Calculated properties

With HSE06, we obtain for TiO2 in C2/m a computed min. direct gap of 4.35 eV. Experiment gives TiO2 (anatase, I41/amd) a smallest direct gap of 3.5 eV.

Calculations on AlAs3Te6 in Cm with HSEsol yield a computed min. direct gap of 1.02 eV, a computed band gap in the presence of spin-orbit coupling of 0.60 eV, a volumetric mass density of 6.06 g/cc and a decomposition energy (negative if stable) of 5 meV atom⁻¹.

Calculations on Cu2TiSe3 in C2/m with HSE06 yield a computed min. direct gap of 1.19 eV, a computed band gap in the presence of spin-orbit coupling of 0.94 eV, a volumetric mass density of 5.79 g/cc and a decomposition energy (negative if stable) of 22 meV atom⁻¹.

Calculations on CuZn2GaS4 in I-42m with HSE06 yield a computed min. direct gap of 2.63 eV and a computed band gap in the presence of spin-orbit coupling of 2.63 eV.

Calculations on HgAs2O6 in P-31m with r2SCANh yield a computed min. direct gap of 3.29 eV, a computed band gap in the presence of spin-orbit coupling of 2.39 eV, a volumetric mass density of 7.25 g/cc and a decomposition energy (negative if stable) of -54 meV atom⁻¹.

With HSE06+D3, we obtain for POF3 in R3m a computed min. direct gap of 8.29 eV, a volumetric mass density of 2.08 g/cc and a decomposition energy (negative if stable) of 22 meV atom⁻¹. In experiments on POF3 (phase not stated), the density is 1.7 g/cm³ (at the melting point).

Calculations on SiP4Se2 in P-1 with HSE06 yield a computed min. direct gap of 1.28 eV and a computed band gap in the presence of spin-orbit coupling of 1.28 eV.

With r2SCAN+U, we obtain for BaCu2O4 in Pnma a computed min. direct gap of 1.76 eV.

Calculations on Lu3InO6 in R-3 with HSE06 yield a computed min. direct gap of 5.16 eV.

Calculations on MgHgZnP2 in I4_1/acd with HSE06 yield a computed min. direct gap of 1.20 eV.

With r2SCANh, we obtain for CuZr2N3 in R-3m a computed min. direct gap of 2.38 eV, a volumetric mass density of 6.05 g/cc and a decomposition energy (negative if stable) of 25 meV atom⁻¹.

Calculations on HgGa2SiAs4 in I-4 with HSE06 yield a computed min. direct gap of 0.69 eV and a computed band gap in the presence of spin-orbit coupling of 0.56 eV.

Calculations on CaCl2O2 in P-3m1 with HSE06 yield a computed min. direct gap of 3.52 eV.

Calculations on Rb2GaAlSn4 in I-42d with HSE06 yield a computed min. direct gap of 0.82 eV.

With HSE06, we obtain for Na2LaAg(BO3)2 in P21/c a computed min. direct gap of 4.67 eV and a volumetric mass density of 4.17 g/cc.

With r2SCAN+U+rVV10, we obtain for V3(O2)F13 in P2_1/m a computed min. direct gap of 1.00 eV.